DFT results

A neutral Ga-on-In antisite (site 3 of 4) in In4Ga2P3As3 (space group Cm) (36-atom cell, from the pure elements) was studied in SevenNet-0 (machine-learned potential), where its energy of formation equals -0.3 eV. Within PBE, the (1 1 0) surface plane of NaLaO2 (sodium lanthanum oxide) (space group I41/amd, #141) (film thickness 6.8 Å) is found to have a theoretical direct band gap of 2.003 eV. Within PBEsol, SnGe2N4 (space group P21/m, #11) (remark: doubtful) is found to have a ⟨ε_∞⟩ of 5.732 and a static refractive index n(0) averaged over directions of 2.394. Within MACE-MPA-0 (machine-learned potential), the (0001) surface plane of hcp cobalt (film thickness 18.1 Å) is found to have a surface energy σ of 2.3 J/m^2. Experimentally, Co (β (HCP), P63/mmc) has a mean surface energy of 2.1 J/m².